## grain-boundary Cl in fcc Cu, S11 (332)[1$\bar{1}$0] symmetric tilt boundary, on an Cu site in the boundary plane, one solute per 1.20 nm²
r²SCAN results
remark: this method missed its lab check
dopant or impurity segregation energy, bulk Cu substitutional site as zero (negative if trapped): -0.81 eV